DFT (r2SCAN) run on FeSiAsTe (No. 1) finished: density = 4.97 g/cm³, energy above competing phases = 253 meV/atom, cohesive energy = 3.53 eV/atom, states at Fermi level = 0.19 per eV per atom
r2SCAN+rVV10 run on Y4AuTe3 (Cmmm) finished: volume = 28.5 Å³/atom
DFT (PBEsol) run on NiPd5Tl2H2 (No. 123) finished: net magnetic moment = 0.00 μB/atom
DFT (r2SCAN) run on CaSeO4 (I41/a) (remark: without LO-TO splitting) finished: highest zone-center phonon frequency = 865 cm-1
r2SCAN+U run on CaAgCoF6 (No. 19) finished: volume = 14.3 Å³/atom
DFT (r2SCAN) run on AlRhZrO5 (No. 14) finished: volume = 10.3 Å³/atom
r2SCAN+rVV10 run on Cr4Sb2P3 (No. 12) finished: largest atomic moment = 2.61 μB, magnetisation = 0.00 T, size of the spin polarisation at Fermi level = 0.00 %
DFT (r2SCAN) run on La2MgMoO6 (No. 14) finished: shear modulus = 68 GPa, Young's modulus = 178 GPa
DFT (r2SCAN) run on La7Be3B39 (No. 146) (remark: metallic, and in good metals electrons carry most of the heat) finished: Debye mean of the sound speeds = 5.59 km/s, highest sound speed in any direction = 10.00 km/s, lowest sound speed in any direction = 4.25 km/s, acoustic impedance of a polycrystal = 38.8 MRayl, least lattice thermal conductivity at 300 K by Cahill's model = 1.55 W/(m K)
DFT (r2SCAN) run on Mn3AsPo2 (No. 194) (remark: the magnetic order is undecided) finished: net magnetic moment = 0.69 μB/atom
DFT (r2SCAN) run on Cs2SrSnI6 (P21/c) finished: volume = 46.8 Å³/atom
DFT (r2SCAN) run on BaBiCuF7 (No. 2) finished: volume = 14.5 Å³/atom